Task: estimate the HSE result for the (010) face of matteuccite (NaHSO4·H2O) (outermost layer HO, subsurface H, from the bulk band edges).
Answer: ionization potential 8.7 eV

Task: estimate the HSE result for the (230) face of LaMg2NbN4 (Pmn21, No. 31) (outermost layer half a plane of La2Mg4Nb2N6, subsurface N, from the bulk band edges).
Answer: ionization potential 3.7 eV

Task: estimate the r2SCAN+rVV10 result for the (011) face of ZnSb2F12 (P-1, No. 2) (outermost layer F, subsurface F and F, from the bulk band edges).
Answer: ionization potential 11.3 eV

Q: What does r2SCAN+U give for the (111) face of monoclinic La2NiMnO6 (outermost layer 2 O, subsurface 2 O and O, from the bulk band edges)?
A: The ionization potential is 6.0 eV.

Q: What does r²SCAN give for the (10-10) surface of Ba3CaRu2O9 (P63/mmc) (ending in 2 Ba (out of Ba2Ru2) over 2 O, 2 O, 2 Ru (out of Ba2Ru2) and 4 O, from the bulk band edges)?
A: The ionization potential is 3.5 eV.

Q: What does HSE give for the (11-1) face of AgPtF5 (C2/c, No. 15) (outermost layer Ag, subsurface F, from the bulk band edges)?
A: The ionization potential is 7.6 eV.

Task: estimate the HSE result for the (011) face of Nd3TaO7 (C2221, No. 20) (outermost layer O, subsurface O, O and 2 O, from the bulk band edges) (remark: 4f levels left out).
Answer: ionization potential 6.9 eV

Task: estimate the HSE result for the (100) face of ErMn2O5 (Pbam, No. 55) (outermost layer O, subsurface O and Er, from the bulk band edges) (remark: 4f levels left out).
Answer: ionization potential 6.6 eV

Q: What does HSE give for the (021) face of BaAs2O6 (C2/c, No. 15) (outermost layer 3 O, subsurface O, from the bulk band edges)?
A: The ionization potential is 8.4 eV.

Q: What does HSE give for the (001) surface of C2H5KN3O3PS2 (P-1) (ending in H over HS, from the bulk band edges)?
A: The ionization potential is 6.2 eV.

Task: estimate the r2SCAN+rVV10 result for the (101) face of CuGaGeTe4 (I-4, No. 82) (outermost layer Te, subsurface Cu, from the bulk band edges).
Answer: ionization potential 5.3 eV

Task: estimate the HSE result for the (01-1) face of Pd(AsF6)2 (P-1, No. 2) (outermost layer F, subsurface F and F, from the bulk band edges).
Answer: ionization potential 11.4 eV

Q: What does HSE give for the (10-1) face of AgP2 (P21/c, No. 14) (outermost layer P, subsurface P and Ag, from the bulk band edges)?
A: The ionization potential is 5.5 eV.

Task: estimate the HSE result for the (01-1) surface of Hf2MoO6 (P-1) (ending in O over O and Hf2MoO2, from the bulk band edges).
Answer: ionization potential 6.4 eV

Task: estimate the r2SCAN+U result for the (001) face of MgGaVO4 (Imma, No. 74) (outermost layer Ga, subsurface V2O4, from the bulk band edges).
Answer: ionization potential 4.8 eV

Q: What does HSE give for the (001) surface of monoclinic FeNbO4 (P2/c) (ending in 2 O over FeNb, from the bulk band edges)?
A: The ionization potential is 8.0 eV.

Task: estimate the HSE result for the (311) surface of AuInCr4S8 (F-43m) (ending in half a plane of S over Cr, 2 S, S, S and Au, from the bulk band edges).
Answer: ionization potential 6.3 eV

Q: What does HSE give for the (001) surface of YSe2 (P21/c) (ending in YSe2 over YSe2, from the bulk band edges)?
A: The ionization potential is 4.8 eV.

Task: estimate the r²SCAN result for the (010) surface of Y2Si2O7 (Pnma) (ending in Y over 2 O, from the bulk band edges).
Answer: ionization potential 4.5 eV

Q: What does HSE give for the (010) face of SrCaYRuO6 (Pc, No. 7) (outermost layer O, subsurface O and Ca, from the bulk band edges)?
A: The ionization potential is 6.8 eV.

Task: estimate the HSE result for the (20-1) face of Al4TiO8 (C2/m, No. 12) (outermost layer O, subsurface Al, from the bulk band edges).
Answer: ionization potential 10.1 eV

Q: What does r²SCAN give for the (001) face of chalcopyrite ZnSiP2 (outermost layer half a plane of P, subsurface ZnSi, from the bulk band edges)?
A: The ionization potential is 5.9 eV.

Q: What does HSE give for the (10-14) face of Ba3ZnO4 (R-3c, No. 167) (outermost layer Ba, subsurface O, from the bulk band edges)?
A: The ionization potential is 3.1 eV.

Q: What does r2SCAN+U give for the (100) face of Ca2MnO4 (I4/mmm, No. 139) (outermost layer Ca2MnO4, subsurface Ca2MnO4, from the bulk band edges)?
A: The ionization potential is 5.2 eV.

Task: estimate the r²SCAN result for the (10-14) surface of MgZnO2 (R-3m) (ending in MgZnO2 over MgZnO2, from the bulk band edges).
Answer: ionization potential 5.4 eV

Task: estimate the HSE result for the (11-1) surface of Zn2Si2AsP3 (C2) (ending in ZnSiAsP over SiP, from the bulk band edges).
Answer: ionization potential 5.8 eV

Task: estimate the r²SCAN result for the (01-18) face of Pb2O3 (R-3, No. 148) (outermost layer Pb, subsurface half a plane of O, half a plane of O, Pb, half a plane of O, Pb, half a plane of O, Pb, 2 O and Pb, from the bulk band edges).
Answer: ionization potential 5.8 eV

Task: estimate the HSE result for the (001) surface of Ba2Gd(BO3)2Cl (P21/m) (ending in Ba over Cl, from the bulk band edges).
Answer: ionization potential 5.6 eV

Task: estimate the r2SCAN+rVV10 result for the (010) face of Ba2Ge2Te5 (Pna21, No. 33) (outermost layer Te, subsurface GeTe, Te and Te, from the bulk band edges).
Answer: ionization potential 5.4 eV

Task: estimate the r²SCAN result for the (110) face of Cu2ScO4 (C2/c, No. 15) (outermost layer half a plane of Cu, subsurface ScO, from the bulk band edges).
Answer: ionization potential 6.2 eV

Task: estimate the HSE result for the (010) face of Ca3Ge2As4 (P21/c, No. 14) (outermost layer Ca2As2, subsurface Ge, from the bulk band edges).
Answer: ionization potential 4.5 eV

Q: What does HSE give for the (011) face of BaO3 (Aea2, No. 41) (outermost layer half a plane of O, subsurface 2 O, from the bulk band edges)?
A: The ionization potential is 4.8 eV.